Crystal & System & Functional & Remark & Result \\
\hline
gaseous InFBr⁺ & singlet, cation of: bromofluoroindium & ωB97X-D3(BJ) & - & stockholder (Hirshfeld) charge on In 1.12 e; stockholder (Hirshfeld) charge on F -0.23 e; stockholder (Hirshfeld) charge on Br 0.10 e \\
gaseous InMe2(AsH3)⁺ & singlet, cation of: (arsine)dimethylindium & ωB97X-D3(BJ) & - & stockholder (Hirshfeld) charge on In 0.72 e; stockholder (Hirshfeld) charge on each methyl ligand -0.05 e; Hirshfeld charge on the arsine ligand 0.37 e \\
gaseous In(C5Me5)Me⁺ & singlet, cation of: methyl(pentamethylcyclopentadienyl)indium & ωB97X-D3(BJ) & - & stockholder (Hirshfeld) charge on In 0.67 e; Hirshfeld charge on the pentamethylcyclopentadienyl ligand 0.32 e; Hirshfeld (stockholder) charge of the coordinated methyl group 0.02 e \\
gaseous InH(OiPr) & name: hydrido(isopropoxo)indium & ωB97X-D3(BJ) & - & stockholder (Hirshfeld) charge on In 0.41 e; Hirshfeld charge q of the H atom bonded only to the central In -0.13 e; Hirshfeld charge of the isopropoxy group -0.28 e; Hirshfeld atomic spin population of indium 0.67; Hirshfeld spin on the terminal H bound directly to the central In 0.18; Hirshfeld spin population summed over the atoms of the isopropoxido ligand 0.15 \\
gaseous InH3(CO)⁺ & doublet, in loosely held pieces, cation of: carbonyltrihydridoindium & ωB97X-D3(BJ) & - & stockholder (Hirshfeld) charge on In 0.73 e; min. signed Hirshfeld charge on one H atom -0.04 e; most positive H net atomic charge by Hirshfeld partitioning 0.14 e; Hirshfeld atomic spin population of indium 0.17; minimum Hirshfeld atomic spin population ρ$_{s}$(H) 0.02; highest Hirshfeld spin population among the hydrogen atoms 0.80 \\
gaseous InF3⁻ & doublet, anion of: indium trifluoride & ωB97X-D3(BJ) & - & stockholder (Hirshfeld) charge on In 0.35 e; Hirshfeld charge q(F) per atom -0.45 e; Hirshfeld atomic spin population of indium 0.78; Hirshfeld spin population ρ$_{spin}$ of each F 0.07 \\
gaseous InH(NMe3)⁻ & doublet, in loosely held pieces, anion of: hydrido(trimethylamine)indium & ωB97X-D3(BJ) & the ion is at best metastable & stockholder (Hirshfeld) charge on In -0.62 e; Hirshfeld atomic spin population of indium 0.90 \\
gaseous InMe(OSiH3) & name: methyl(siloxo)indium & ωB97X-D3(BJ) & - & stockholder (Hirshfeld) charge on In 0.52 e; Hirshfeld (stockholder) charge of the coordinated methyl group -0.11 e; Hirshfeld charge on the siloxo ligand -0.40 e; Hirshfeld atomic spin population of indium 0.64; integrated Hirshfeld spin density on the methyl group 0.27; Hirshfeld spin population on the siloxo ligand 0.09 \\
gaseous In(iPr)3 & name: triisopropylindium & ωB97X-D3(BJ) & - & stockholder (Hirshfeld) charge on In 0.54 e; Hirshfeld charge on each isopropyl ligand -0.18 e \\
gaseous InBr3(NHMe2) & name: tribromo(dimethylamine)indium & ωB97X-D3(BJ) & - & stockholder (Hirshfeld) charge on In 0.45 e; Hirshfeld charge q(Br) per atom -0.25 e; Hirshfeld charge on the dimethylamine ligand 0.30 e \\
gaseous InHCl2⁻ & doublet, anion of: dichlorohydridoindium & ωB97X-D3(BJ) & - & stockholder (Hirshfeld) charge on In 0.10 e; stockholder (Hirshfeld) charge on H -0.19 e; Hirshfeld charge q(Cl) per atom -0.46 e; Hirshfeld atomic spin population of indium 0.72; Hirshfeld atomic spin population of hydrogen 0.13; Hirshfeld spin population ρ$_{spin}$ of each Cl 0.07 \\
gaseous InMe(vinyl)⁻ & singlet, anion of: methyl(vinyl)indium & ωB97X-D3(BJ) & - & stockholder (Hirshfeld) charge on In -0.12 e; Hirshfeld (stockholder) charge of the coordinated methyl group -0.42 e; Hirshfeld partial charge on the CH=CH2 group -0.47 e \\
gaseous InHMeCl & name: chlorohydrido(methyl)indium & ωB97X-D3(BJ) & - & stockholder (Hirshfeld) charge on In 0.59 e; Hirshfeld charge q of the H atom bonded only to the central In -0.12 e; Hirshfeld (stockholder) charge of the coordinated methyl group -0.14 e; stockholder (Hirshfeld) charge on Cl -0.32 e \\
gaseous InH(OMe)2⁺ & doublet, rearranged, cation of: hydridodimethoxoindium & ωB97X-D3(BJ) & - & stockholder (Hirshfeld) charge on In 0.92 e; Hirshfeld atomic spin population of indium 0.04 \\
gaseous InCl2(dmae)⁻ & doublet, anion of: dichloro(2-dimethylaminoethoxo)indium & ωB97X-D3(BJ) & - & stockholder (Hirshfeld) charge on In 0.32 e; min. signed Hirshfeld charge on one Cl atom -0.45 e; most positive Cl net atomic charge by Hirshfeld partitioning -0.42 e; Hirshfeld charge on the 2-dimethylaminoethoxo ligand -0.45 e; Hirshfeld atomic spin population of indium 0.65; minimum Hirshfeld atomic spin population ρ$_{s}$(Cl) 0.10 \\
gaseous InCl2(dmp) & name: dichloro(3-dimethylaminopropyl)indium & ωB97X-D3(BJ) & - & stockholder (Hirshfeld) charge on In 0.51 e; Hirshfeld charge q(Cl) per atom -0.32 e; Hirshfeld charge on the 3-dimethylaminopropyl ligand 0.13 e \\
gaseous InCpCl2⁺ & doublet, rearranged, cation of: dichloro(cyclopentadienyl)indium & ωB97X-D3(BJ) & - & stockholder (Hirshfeld) charge on In 0.72 e; min. signed Hirshfeld charge on one Cl atom -0.16 e; most positive Cl net atomic charge by Hirshfeld partitioning -0.14 e; Hirshfeld atomic spin population of indium 0.02; minimum Hirshfeld atomic spin population ρ$_{s}$(Cl) 0.00; highest Hirshfeld spin population among the chlorine atoms 0.01 \\
gaseous InMe2(CH2Ph)⁺ & doublet, cation of: (benzyl)dimethylindium & ωB97X-D3(BJ) & - & stockholder (Hirshfeld) charge on In 0.71 e; stockholder (Hirshfeld) charge on each methyl ligand -0.06 e; Hirshfeld charge on the benzyl ligand 0.40 e; Hirshfeld atomic spin population of indium 0.06; Hirshfeld spin on each CH₃ ligand 0; Hirshfeld spin population on the benzyl ligand 0.93 \\
gaseous InH2(NMe3)⁻ & singlet, anion of: dihydrido(trimethylamine)indium & ωB97X-D3(BJ) & - & stockholder (Hirshfeld) charge on In -0.38 e; Hirshfeld charge on each terminal H atom bonded to the central In -0.28 e; Hirshfeld charge on the trimethylamine ligand -0.06 e \\
gaseous InCl2Br⁻ & doublet, anion of: bromodichloroindium & ωB97X-D3(BJ) & - & stockholder (Hirshfeld) charge on In 0.23 e; Hirshfeld charge q(Cl) per atom -0.41 e; stockholder (Hirshfeld) charge on Br -0.40 e; Hirshfeld atomic spin population of indium 0.67; Hirshfeld spin population ρ$_{spin}$ of each Cl 0.10; Hirshfeld atomic spin population of bromine 0.13 \\
gaseous In(NMe3) & name: (trimethylamine)indium & ωB97X-D3(BJ) & - & stockholder (Hirshfeld) charge on In -0.15 e; Hirshfeld charge on the trimethylamine ligand 0.15 e; Hirshfeld atomic spin population of indium 0.90; Hirshfeld spin population on the trimethylamine ligand 0.1 \\
gaseous InEtCl2 & name: dichloro(ethyl)indium & ωB97X-D3(BJ) & - & stockholder (Hirshfeld) charge on In 0.63 e; Hirshfeld partial charge on the ethyl (Et) ligand -0.08 e; Hirshfeld charge q(Cl) per atom -0.28 e \\
gaseous InH3(SMe2) & name: (dimethyl sulfide)trihydridoindium & ωB97X-D3(BJ) & - & stockholder (Hirshfeld) charge on In 0.25 e; q$_{min}$ (Hirshfeld, one terminal H on central In) -0.18 e; highest Hirshfeld atomic charge of a terminal hydrogen bound to the central indium -0.17 e; Hirshfeld charge on the dimethyl sulfide ligand 0.27 e \\
gaseous InClBr⁺ & singlet, cation of: bromochloroindium & ωB97X-D3(BJ) & - & stockholder (Hirshfeld) charge on In 0.96 e; stockholder (Hirshfeld) charge on Cl -0.03 e; stockholder (Hirshfeld) charge on Br 0.07 e \\